Within LAK on r2SCAN+rVV10 geometries, 2H-WS2 (P63/mmc) with Cl on 6.25% of the S sites (2.3×10²¹ cm⁻³) (bulk layered crystal, periodic array of neutral dopants, at the undoped r2SCAN+rVV10 lattice, site symmetry 3m, no spin-orbit coupling) (remark: not checked against measurements; another form is close in energy, and other methods may prefer it; its carriers are neither clearly free nor bound) is found to have a conduction valley energy at k = K + 0.25(H − K) relative to the CBM in the undoped host of 0.162 eV.
Within LAK on r2SCAN+rVV10 geometries, Ti-substituted 2H-WSe2 (P63/mmc, 12.5% of the W sublattice, 2.0×10²¹ dopants/cm³) (bulk layered crystal, periodic array of neutral dopants, at the undoped r2SCAN+rVV10 lattice, no spin-orbit coupling) (remark: not checked against measurements; its carriers are neither clearly free nor bound) is found to have a conduction valley energy at k = K + 0.25(H − K) relative to the CBM in the undoped host of 0.263 eV, a change on doping of the conduction-band valley energy at 0.25 from K to H relative to EC of -0.016 eV and an energy depth of the K valence valley under the valence band edge, undoped host of 0.223 eV.
2H-WSe2 (P63/mmc) with O on 2.08% of the Se sites (6.7×10²⁰ cm⁻³) (bulk layered crystal, periodic array of neutral dopants, at the undoped r2SCAN+rVV10 lattice, no spin-orbit coupling) was studied in LAK on r2SCAN+rVV10 geometries (remark: not checked against measurements), where its conduction valley energy at k = K + 0.25(H − K) relative to the CBM in the undoped host equals 0.263 eV, its change on doping of the conduction-band valley energy at 0.25 from K to H relative to EC equals -0.076 eV, its energy depth of the K valence valley under the valence band edge, undoped host equals 0.222 eV and its change on doping in the depth of the valence valley at K below the valence band edge equals 0.065 eV.
Within TASK on r2SCAN+rVV10 geometries, 2H-WS2 (P63/mmc) with C on 2.08% of the S sites (7.7×10²⁰ cm⁻³) (bulk layered crystal, periodic array of neutral dopants, at the undoped r2SCAN+rVV10 lattice, no spin-orbit coupling) (remark: not checked against measurements) is found to have a conduction valley energy at k = K + 0.25(H − K) relative to the CBM in the undoped host of 0.023 eV and a change on doping of the conduction-band valley energy at 0.25 from K to H relative to EC of -0.085 eV.